First-principles data

Formula & Theory & Result \\
\hline
cubic CaS(100) with a cubic YB6(110) overlayer & r2SCAN+rVV10 & minimum distance across the interface d_min 2.73 Å; interfacial dipole 0.411 eV \\
cubic GaSb(100) with an α-Al(100) overlayer, fit 2 & r2SCAN+rVV10 & minimum distance across the interface d_min 2.72 Å; interfacial dipole -0.711 eV \\
Pm-3m NbRh3(110) on F-43m ZnS(110) & r2SCAN+rVV10 & minimum distance across the interface d_min 2.40 Å; interfacial dipole -0.987 eV \\
hexagonal AlN(0001)A with an α-Tl(0001) overlayer & r2SCAN+rVV10 & minimum distance across the interface d_min 2.41 Å; interfacial dipole 0.920 eV \\
cubic C(111) with a monoclinic PbTi3O7(001) overlayer & r2SCAN+rVV10 & minimum distance across the interface d_min 1.42 Å \\
B1 MgO(100) with an α-Ga(111) overlayer & r2SCAN+rVV10 & minimum distance across the interface d_min 2.06 Å; interfacial dipole 1.58 eV \\
orthorhombic RuSb2(010) with a tetragonal CuAl2(101) overlayer & r2SCAN+rVV10 & minimum distance across the interface d_min 2.47 Å; interfacial dipole -0.110 eV \\
orthorhombic LaFeO3(100) with an α-Al(110) overlayer & r2SCAN+rVV10 & minimum distance across the interface d_min 1.74 Å; interfacial dipole -0.0186 eV \\
rhombohedral B(10-11) with a face-centered cubic Au(111) overlayer & r2SCAN+rVV10 & minimum distance across the interface d_min 2.12 Å; interfacial dipole 0.365 eV \\
cubic CsPbF3(110) with a face-centered cubic Pt(110) overlayer & r2SCAN+rVV10 & minimum distance across the interface d_min 2.10 Å; interfacial dipole 1.29 eV \\
cubic SrS(100) with a cubic YH2(111) overlayer & r2SCAN+rVV10 & minimum distance across the interface d_min 2.49 Å; interfacial dipole 0.743 eV \\
monoclinic Pd5B2(100) with a hexagonal Sr(0001) overlayer & r2SCAN+rVV10 & minimum distance across the interface d_min 2.75 Å \\
cubic Mg3P2(110) with a face-centered cubic Pd(110) overlayer & r2SCAN+rVV10 & minimum distance across the interface d_min 2.21 Å; interfacial dipole 0.973 eV \\
cubic GaSb(100) with a hexagonal WN(10-10) overlayer & r2SCAN+rVV10 & minimum distance across the interface d_min 2.07 Å; interfacial dipole 0.420 eV \\
orthorhombic AlGaN2(010) [wurtzite (10-10)] with a tetragonal ZrSiS(001) overlayer & r2SCAN+rVV10 & minimum distance across the interface d_min 1.77 Å; interfacial dipole 0.524 eV \\
monoclinic BiVO4(110) with a face-centered cubic Ag(111) overlayer & r2SCAN+rVV10 & minimum distance across the interface d_min 2.40 Å; interfacial dipole 0.342 eV \\
cubic BP(110) with a bcc Cs(110) overlayer & r2SCAN+rVV10 & minimum distance across the interface d_min 3.22 Å; interfacial dipole -2.67 eV \\
Fm-3m Al(111) on I41/a CaWO4(101) & r2SCAN+rVV10 & minimum distance across the interface d_min 1.91 Å; interfacial dipole 1.73 eV \\
I4/mmm In(101) on Pnma CaZrO3(010) & r2SCAN+rVV10 & minimum distance across the interface d_min 2.30 Å; interfacial dipole 2.35 eV \\
Cmcm YGe3(010) on F-43m ZnS(110) & r2SCAN+rVV10 & minimum distance across the interface d_min 2.61 Å; interfacial dipole -1.88 eV \\
cubic NaBr(100) with a hexagonal MnAs(10-10) overlayer & r2SCAN+rVV10 & minimum distance across the interface d_min 2.77 Å; interfacial dipole 0.879 eV \\
P63/mmc TaS2(0001) on P-3m1 MgI2(0001) & r2SCAN+rVV10 & minimum distance across the interface d_min 3.59 Å; interfacial dipole 0.283 eV \\
cubic BAs(110) with a H-phase Ti2AlN(10-10) overlayer & r2SCAN+rVV10 & minimum distance across the interface d_min 2.17 Å; interfacial dipole -0.779 eV \\
cubic SrS(100) with a trigonal Ta2C(10-10) overlayer, fit 2 & r2SCAN+rVV10 & minimum distance across the interface d_min 2.50 Å; interfacial dipole 1.72 eV \\